First-principles data

cubic tin silicide SnSi₇ [P4̄3m]
functional: r²SCAN+rVV10
ρ: 3.03 g cm⁻³
decomposition energy (negative if stable): 78 meV per atom
crystal binding energy relative to isolated atoms: 4.57 eV atom⁻¹

orthorhombic calcium scandium oxide [Pnma]
functional: G0W0@r²SCAN
minimum vertical band gap from one-shot GW with spin-orbit coupling: 6.10 eV
calculated minimum direct gap minus fundamental gap from G0W0 with spin-orbit coupling: 0.00 eV

hexagonal zirconium aluminum carbide Zr₅Al₃C(101̄0) surface [P6₃/mcm]
functional: r2SCAN meta-GGA
surface formation energy: 1.7 J/m2

Ti3BiTe [P21/m]
functional: r2SCAN meta-GGA
formation energy from the elements: -0.5 eV atom⁻¹